Calculated properties

When Al2Np2O5 (aluminum neptunium oxide) (P4/mmm, #123) is calculated with DFT-r2SCAN, the m_e* is 7.10 mₑ.

We ran r2SCAN+rVV10 on Cs3Dy2TmSe6 (cesium dysprosium thulium selenide) (C2/m, #12) and found that its m_e* is 0.45 mₑ.

When NaCa3SbO6 (R-3c, #167) is calculated with DFT-r2SCAN, the m_e* is 0.45 mₑ.

When Ag2Te (β, Fm-3m) is measured, the electron mass is 0.11 m_e. We ran r2SCAN+rVV10 on Ag2Te (P-3m1) and found that its m_e* is 0.05 mₑ.

When InSnBr2F (P21/m, #11) is calculated with r2SCAN+rVV10, the m_e* is 0.40 mₑ.

We ran DFT-r2SCAN on Li3ReH6 (Cmc21) and found that its m_e* is 1.00 mₑ.

We ran DFT-r2SCAN on BaSeF6 (R-3m) and found that its m_e* is 1.80 mₑ.

When RbAtBr2 (R-3m, #166) is calculated with r2SCAN+rVV10, the m_e* is 0.80 mₑ.